formula  space group  theory  maximum atomic magnetic moment μ_max [μB]  net magnetization [T]  energy of the lowest non-ferromagnetic order relative to the ferromagnetic state [meV per magnetic atom]
V3MoO6  R3  r2SCANh  1.55  0.00  -93